DFT results

When the cubic KCl(110)/orthorhombic Na<sub>3</sub>AgO<sub>2</sub>(110) heterojunction is calculated with r2SCAN+rVV10 with HSE06 band edges, the band offset VBM(film) − VBM(substrate) is -3.95 eV and the band offset CBM(film) − CBM(substrate) is 0.349 eV.
When triclinic Na<sub>4</sub>TeO<sub>5</sub> (space group P-1) is calculated with DFT (r2SCAN), the ΔE<sub>f</sub> is -1.7 eV/atom.
We ran r2SCAN+rVV10 with HSE06 band edges on the hexagonal AlN(11-20)/cubic AlP(110) heterojunction and found that its band offset VBM(film) − VBM(substrate) is -1.73 eV and its band offset CBM(film) − CBM(substrate) is 1.65 eV.
We ran r2SCAN+rVV10 on a film of hexagonal Tc(0001) on orthorhombic Ag<sub>3</sub>PS<sub>4</sub>(010) (remark: this method failed a lab check: work of separation) and found that its interfacial work of separation is 3.15 J/m².
When Ta3WCN3 (space group Pmm2, no. 25) is calculated with DFT (r2SCAN) (remark: the crystal is unstable), the energy liberated by reaction with solid Al is 1.87 eV per Al atom.
We ran dielectric-dependent PBE0 on the a-P<sub>2</sub>Zr<sub>2</sub>O<sub>9</sub>/4H-SiC interface (remark: a learned potential made the glass) and found that its computed gate dielectric bandgap is 7.61 eV.
When InAs0.3125P0.6875/ZnTe on InAs(110) is calculated with HSE06 + SOC, the band offset VBM(first layer) − VBM(second layer) is -0.0799 eV, the computed band gap E<sub>g</sub> of the first layer is 0.671 eV and the computed band gap E<sub>g</sub> of the second layer is 1.99 eV.
When R-3m CdCN2(11-20) on P-4m2 HgCdTe2(100) [zincblende (110)] is calculated with r2SCAN+rVV10, the interfacial work of separation is 0.480 J/m², the shortest interfacial contact distance is 2.22 angstrom and the interface dipole Δ is -0.412 eV.
When Pm-3m MgAg(110) on P21/m Bi2In4S9(001) is calculated with r2SCAN+rVV10 with HSE06 band edges (remark: this method failed a lab check: a barrier's change between two metals on one substrate), the electron injection barrier is 0.612 eV and the hole injection barrier is 1.69 eV.
We ran r2SCAN+rVV10 on P-3m1 Ta2C(01-11) on Pm-3m ScPt3(110), fit 2 and found that its interfacial work of separation is 4.70 J/m², its shortest interfacial contact distance is 2.10 angstrom and its ΔΦ (film relative to the substrate) is -0.275 eV.
We ran r2SCAN+rVV10 on a film of bcc Mo(100) on monoclinic Nb<sub>2</sub>Se<sub>3</sub>(10-1) and found that its interfacial work of separation is 2.21 J/m², its shortest interfacial contact distance is 2.47 angstrom and its ΔΦ (film relative to the substrate) is -0.983 eV.
When the orthorhombic Ag<sub>2</sub>SiO<sub>3</sub>(010)/cubic Na<sub>2</sub>S(110) heterojunction is calculated with r2SCAN+rVV10 with HSE06 band edges, the band offset VBM(film) − VBM(substrate) is 0.153 eV and the band offset CBM(film) − CBM(substrate) is -1.41 eV.